First-principles data

hafnium vanadium oxide (HfVO4) (Cmmm, #65)
functional: PBE
energy of formation: -2.87 eV/atom

indium gallium aluminum antimonide (InGaAl2Sb4) (P-4m2, #115)
functional: PBE
energy of formation: -0.14 eV/atom

cobalt nickel silicide (Co2Ni3Si10) (I4/mmm, #139)
functional: PBE
remark: doubtful: it includes the strain energy of another functional's geometry
energy of formation: -0.42 eV/atom

TiSnS4 (Cmmm)
functional: MACE-MPA-0 (machine-learned potential)
energy of formation: -0.67 eV/atom

SnSi2Ge3 (P3m1, #156), uniaxial [0001] strain of +1%
functional: r2SCAN
calculated smallest direct gap: 0.200 eV

AgTaO3 (silver tantalate) (Pm-3m, #221), (001) in-plane biaxial strain of -2%
functional: r2SCAN
energy relative to the unstrained cell: 18.19 meV/atom
mean in-plane stress, positive in tension: -11.68 GPa

InAlPBi (R3m, #160), (0001) in-plane biaxial strain of -3%
functional: PBEsol
volume: 27.2 Å³/atom

MoN (molybdenum mononitride) (P63/mmc, #194), (0001) in-plane biaxial strain of +1%
functional: PBEsol
density of states within about 0.2 eV of the Fermi level: 0.378 states/eV per atom
energy relative to the unstrained cell: 4.425 meV/atom
mean in-plane stress, positive in tension: 6.998 GPa